Simulation summary

| formula | symmetry | case | theory | result |
|---|---|---|---|---|
| CuBe2BSe4 | I-42m, tetragonal | temperature: 300 | r2SCAN+rVV10 | κ_L along the highest-κ direction at 300 K (r2SCAN, BTE) 20.90 W m⁻¹ K⁻¹; lattice contribution to the thermal conductivity at 300 K (directional average, single isotope per element, r2SCAN + BTE) 22.82 W m⁻¹ K⁻¹; four-phonon contribution to the total scattering rate of heat-carrying phonons at 300 K (BTE, r2SCAN) 7.3 %; phonon mean free path at 50% cumulative lattice thermal conductivity at 300 K (BTE, r2SCAN) 196.7 nm; lattice thermal conductivity along the a axis at 300 K from the Boltzmann transport equation with r2SCAN 20.64 W m⁻¹ K⁻¹; b-axis lattice thermal conductivity at 300 K from the Boltzmann transport equation with r2SCAN 20.64 W m⁻¹ K⁻¹ |
| ordered HgGa2Ge0.5Si0.5P4 | P-42m, tetragonal | - | hybrid DFT (HSE06) | enthalpy of formation -0.3 eV per atom |
| AlHf3S6 | I41/amd | - | r2SCAN+rVV10 | volumetric mass density 6.16 g/cm³; decomposition energy ΔE_d (compound minus competing phases) 68 meV/atom; cohesive energy per atom 5.82 eV per atom; DOS at E_F 0.39 per eV per atom |
| Li4UO2N2 | Im-3m | - | hybrid DFT (HSE06) | calculated band gap 1.8 eV |